Relaxed structures from a DFT study of Rh on Zn's site in MgZnO2 (Pmc21)

They can include metastable forms and reference structures, such as a clean host or a free molecule. Learned potentials proposed many of the starting structures, and made any amorphous part.

A periodic cell (Mg16O32RhZn15, charge +2, net moment 3 μB), relaxed in DD-RSH-CAM with forces of up to 0.17 eV/Å left:
64
Lattice="-6.5291 5.614 5.1527 -6.5291 5.614 -5.1527 -6.5291 -5.614 5.1527" pbc="T T T"
Mg -6.54 4.56 -2.61
Mg -9.794 4.669 -2.546
O -8.175 3.744 -1.982
O -4.9 3.754 -1.968
O -9.805 6.527 -1.947
Mg -6.517 0.946 0
Mg -3.275 0.949 0.002
Zn -8.145 3.743 0
Zn -4.9 3.734 0.027
Mg -13.051 6.579 0.018
Mg -9.797 6.58 0.019
Zn -11.429 9.329 -0.013
Mg -13.102 0.91 0.134
Mg -9.746 0.91 0.116
Zn -11.424 3.814 0.116
O -8.138 1.863 0.587
O -4.898 1.851 0.594
O -13.084 4.701 0.597
O -9.769 4.703 0.602
O -6.524 4.714 0.629
O -11.425 7.465 0.611
O -13.065 10.266 0.605
O -11.422 1.846 0.895
Mg -9.785 -1.083 2.532
Zn -14.809 1.921 2.541
Zn -8.019 1.932 2.533
Mg -13.126 4.711 2.541
Mg -9.738 4.712 2.546
Mg -6.529 -0.948 2.606
Zn -4.893 1.868 2.579
Mg -16.338 4.67 2.605
Mg -6.518 4.676 2.607
Zn -14.698 7.481 2.598
Zn -11.429 7.469 2.595
Rh -11.387 1.815 2.878
O -13.138 0.883 3.067
O -9.71 0.867 3.055
O -11.437 3.82 3.065
O -8.148 -1.873 3.169
O -4.897 -1.87 3.237
O -6.516 0.912 3.205
O -14.697 3.763 3.17
O -8.162 3.763 3.17
O -4.9 3.752 3.16
O -13.073 6.536 3.19
O -9.784 6.537 3.192
O -16.345 6.54 3.266
O -11.424 1.855 4.857
Mg -13.145 0.885 5.079
Mg -9.709 0.886 5.1
Zn -11.426 3.87 5.114
Zn -8.179 -1.875 5.152
Zn -14.675 3.727 5.157
Zn -8.177 3.732 5.16
O -8.186 -3.75 5.74
O -9.801 -0.901 5.779
O -14.662 1.844 5.756
O -8.187 1.844 5.751
O -16.317 4.655 5.752
O -13.045 4.681 5.778
O -9.809 4.683 5.778
Zn -14.68 1.86 7.754
Zn -11.429 1.876 8.143
O -13.037 0.926 8.432

A periodic cell (Mg16O32RhZn15, charge -1, net moment 2 μB), relaxed in HSE06 with forces of up to 0.15 eV/Å left:
64
Lattice="-6.5291 5.614 5.1527 -6.5291 5.614 -5.1527 -6.5291 -5.614 5.1527" pbc="T T T"
Mg -6.513 4.7 -2.583
O -4.902 3.726 -1.994
O -8.163 3.779 -1.991
O -9.818 6.552 -1.979
Mg -6.539 0.937 -0.013
Mg -3.284 0.939 -0.026
Mg -13.077 0.967 0.016
Mg -9.824 0.973 0.031
Zn -4.906 3.748 -0.01
Zn -11.449 3.775 0.007
Zn -8.168 3.763 -0.011
Mg -9.792 6.582 -0.013
Zn -11.445 9.364 0.003
O -11.462 1.906 0.428
O -8.157 1.875 0.574
O -4.909 1.859 0.561
O -13.103 4.727 0.569
O -9.798 4.714 0.586
O -6.529 4.702 0.6
O -11.428 7.48 0.589
O -13.073 10.31 0.591
Mg -9.774 -1.036 2.548
Zn -4.885 1.881 2.549
Mg -13.12 4.691 2.541
Mg -6.547 -0.942 2.595
Mg -3.269 -0.93 2.573
Zn -14.712 1.895 2.556
Zn -8.112 1.883 2.559
Mg -9.838 4.635 2.561
Mg -16.355 4.671 2.616
Mg -6.543 4.664 2.57
Zn -14.71 7.519 2.601
Zn -11.444 7.45 2.578
Rh -11.116 1.702 2.68
O -4.9 -1.832 3.149
O -8.142 -1.934 3.155
O -13.203 0.908 3.188
O -6.477 0.938 3.17
O -14.726 3.77 3.163
O -8.174 3.76 3.16
O -4.925 3.752 3.169
O -11.512 3.942 3.193
O -16.325 6.543 3.187
O -9.796 6.524 3.158
O -13.096 6.559 3.173
O -9.412 0.673 3.335
Zn -8.191 -1.869 5.131
Mg -13.048 0.969 5.121
Mg -6.54 0.981 5.133
Zn -14.678 3.741 5.144
Zn -11.45 3.735 5.118
Mg -9.757 0.923 5.232
Zn -8.183 3.756 5.152
O -8.2 -3.749 5.72
O -14.688 1.863 5.737
O -16.326 4.682 5.729
O -9.815 -0.954 5.809
O -11.41 1.857 5.765
O -8.147 1.892 5.775
O -13.082 4.699 5.782
O -9.806 4.696 5.757
Zn -14.683 1.825 7.717
Zn -11.438 1.889 7.778
O -13.062 0.9 8.332

A periodic cell (Mg16O32RhZn15, charge -1, net moment 2 μB), relaxed in DD-RSH-CAM:
64
Lattice="-6.5291 5.614 5.1527 -6.5291 5.614 -5.1527 -6.5291 -5.614 5.1527" pbc="T T T"
Mg -9.792 4.69 -2.573
Mg -6.534 4.678 -2.58
O -4.902 3.739 -2
O -8.176 3.758 -1.989
O -9.821 6.553 -1.972
Mg -9.8 0.945 -0.011
Mg -6.537 0.942 -0.012
Mg -3.27 0.945 -0.013
Zn -4.905 3.744 -0.013
Zn -11.438 3.759 -0.008
Zn -8.169 3.753 -0.002
Mg -9.792 6.575 -0.012
Zn -11.438 9.36 0.01
O -11.431 1.872 0.34
O -8.162 1.86 0.575
O -4.904 1.853 0.566
O -13.083 4.717 0.585
O -9.797 4.714 0.596
O -6.528 4.681 0.62
O -11.428 7.471 0.589
O -13.073 10.302 0.595
Mg -9.773 -1.005 2.561
Mg -6.541 -0.934 2.588
Rh -11.284 1.807 2.649
Zn -14.696 1.876 2.567
Zn -8.129 1.857 2.57
Zn -4.89 1.878 2.558
Mg -13.101 4.703 2.558
Mg -9.818 4.686 2.57
Mg -6.543 4.654 2.577
Zn -14.706 7.505 2.581
Zn -11.436 7.462 2.581
O -4.898 -1.825 3.129
O -8.138 -1.906 3.157
O -13.247 0.837 3.248
O -6.484 0.934 3.181
O -14.712 3.767 3.159
O -8.18 3.754 3.153
O -4.913 3.757 3.169
O -11.478 4.031 3.235
O -16.315 6.518 3.158
O -13.092 6.57 3.181
O -9.783 6.554 3.177
O -9.491 0.714 3.306
Mg -6.534 -4.663 5.149
Zn -8.173 -1.872 5.139
Mg -6.535 0.965 5.139
Zn -14.682 3.741 5.146
Zn -8.181 3.747 5.148
Mg -13.061 0.945 5.154
Mg -9.765 0.917 5.2
Zn -11.441 3.761 5.153
O -8.176 -3.757 5.723
O -14.696 1.862 5.741
O -11.414 1.857 5.746
O -16.324 4.68 5.741
O -9.807 -0.956 5.793
O -8.149 1.874 5.755
O -13.087 4.709 5.785
O -9.787 4.707 5.773
Mg -9.812 -0.959 7.744
Zn -14.678 1.849 7.72
Zn -11.432 1.881 7.775
O -13.069 0.892 8.316

A periodic cell (Mg16O32RhZn15, charge +3), relaxed in r2SCAN with forces of up to 0.23 eV/Å left:
64
Lattice="-6.5291 5.614 5.1527 -6.5291 5.614 -5.1527 -6.5291 -5.614 5.1527" pbc="T T T"
Mg -6.527 4.53 -2.632
Mg -9.78 4.656 -2.549
O -8.159 3.749 -1.978
O -4.897 3.76 -1.951
O -9.794 6.522 -1.946
Mg -6.515 0.946 -0.013
Mg -3.277 0.947 -0.012
Zn -8.146 3.746 -0.005
Zn -4.897 3.728 0.043
Mg -13.048 6.582 0.025
Mg -9.804 6.582 0.025
Zn -11.426 9.336 -0.018
Mg -13.084 0.939 0.092
Mg -9.766 0.937 0.092
Zn -11.426 3.78 0.065
O -4.896 1.843 0.605
O -8.139 1.864 0.59
O -13.069 4.69 0.582
O -9.783 4.69 0.582
O -6.527 4.698 0.636
O -11.426 7.479 0.614
O -13.057 10.29 0.588
O -11.424 1.852 0.822
Mg -9.796 -1.083 2.521
Zn -14.881 1.958 2.511
Zn -7.971 1.957 2.511
Mg -13.133 4.697 2.521
Mg -9.717 4.697 2.521
Mg -6.542 -0.957 2.603
Zn -4.896 1.861 2.577
Mg -16.338 4.663 2.615
Mg -6.513 4.664 2.614
Zn -14.682 7.483 2.601
Zn -11.425 7.482 2.589
Rh -11.428 1.835 2.889
O -13.054 0.935 3.078
O -9.801 0.938 3.078
O -11.425 3.691 3.06
O -8.163 -1.865 3.174
O -4.897 -1.868 3.186
O -6.528 0.909 3.206
O -14.683 3.748 3.178
O -8.167 3.748 3.178
O -4.897 3.731 3.163
O -16.331 6.544 3.232
O -13.052 6.516 3.176
O -9.799 6.516 3.177
O -11.425 1.86 4.994
Zn -8.176 -1.868 5.147
Mg -13.134 0.905 5.173
Mg -9.717 0.904 5.173
Zn -14.688 3.737 5.165
Zn -8.164 3.737 5.165
Zn -11.426 3.819 5.269
O -8.183 -3.75 5.743
O -16.324 4.675 5.742
O -9.795 -0.917 5.789
O -14.687 1.861 5.765
O -8.165 1.861 5.765
O -13.056 4.685 5.772
O -9.796 4.685 5.772
Zn -14.699 1.87 7.753
Zn -11.425 1.871 8.086
O -13.049 0.931 8.384

A periodic cell (Mg16O32RhZn15, charge +2, atomic moments summing to 1 μB), relaxed in r2SCAN with forces of up to 0.38 eV/Å left:
64
Lattice="-6.5291 5.614 5.1527 -6.5291 5.614 -5.1527 -6.5291 -5.614 5.1527" pbc="T T T"
Mg -6.54 4.513 -2.636
Mg -9.782 4.652 -2.544
O -8.172 3.716 -1.98
O -4.89 3.754 -1.965
O -9.804 6.524 -1.956
Mg -6.523 0.959 -0.001
Mg -3.275 0.955 -0.002
Zn -8.137 3.732 -0.003
Zn -4.89 3.737 0.027
Mg -13.06 6.582 0.02
Mg -9.811 6.585 0.013
Zn -11.409 9.338 -0.01
Mg -13.086 0.934 0.088
Mg -9.795 0.948 0.104
Zn -11.42 3.758 0.081
O -8.154 1.857 0.591
O -4.898 1.854 0.599
O -13.057 4.696 0.595
O -9.772 4.696 0.569
O -6.524 4.683 0.644
O -11.433 7.474 0.612
O -13.052 10.278 0.577
O -11.456 1.854 0.819
Mg -9.8 -1.017 2.546
Zn -14.81 1.906 2.534
Zn -8.054 1.932 2.539
Mg -13.068 4.687 2.544
Mg -9.691 4.709 2.518
Mg -6.532 -0.952 2.593
Zn -4.902 1.867 2.577
Mg -16.304 4.652 2.597
Mg -6.494 4.656 2.615
Zn -14.69 7.46 2.596
Zn -11.417 7.478 2.59
Rh -11.523 1.839 2.907
O -13.16 0.8 3.102
O -9.795 0.98 3.087
O -11.332 3.771 3.091
O -4.898 -1.868 3.198
O -8.164 -1.842 3.174
O -6.536 0.914 3.199
O -14.649 3.742 3.171
O -4.868 3.741 3.167
O -8.141 3.759 3.178
O -16.34 6.528 3.24
O -13.051 6.52 3.184
O -9.782 6.532 3.184
O -11.473 1.864 5.005
Mg -13.156 0.879 5.14
Mg -9.753 0.929 5.138
Zn -8.166 -1.863 5.156
Zn -14.68 3.737 5.163
Zn -8.168 3.734 5.159
Zn -11.412 3.835 5.199
O -8.18 -3.744 5.738
O -9.792 -0.899 5.771
O -14.695 1.857 5.76
O -8.183 1.853 5.759
O -16.313 4.682 5.754
O -13.047 4.693 5.765
O -9.787 4.694 5.783
Zn -14.699 1.892 7.747
Zn -11.427 1.869 8.08
O -13.053 0.929 8.38
